First-principles data

Formula & Space group & Case & Method & Remark & Formation energy E_f [eV] \\
\hline
MgCd3Zn2O6 & #6 & neutral Zn antisite on the Cd site (site 2 of 3), 24 atoms per supercell, pure elements as reference & SevenNet-0 (machine-learned potential) & - & -0.91 \\
SrPd4Si & #51 & neutral Sr self-interstitial, 24 atoms per supercell, pure elements as reference & HSE06 & doubtful: it includes the strain energy of another functional's geometry & 1.68 \\
NiO2F & C2221 & neutral Ni vacancy, 32-atom cell, from the pure elements & r²SCAN & doubtful: the cells may be in different spin or electronic states, so their differences needn't come from the stated change & 0.34 \\
Zr4AsN2S & #187 & neutral N self-interstitial, 32 atoms per supercell, pure elements as reference & BEEF-vdW & doubtful: it includes the strain energy of another functional's geometry & 2.68 \\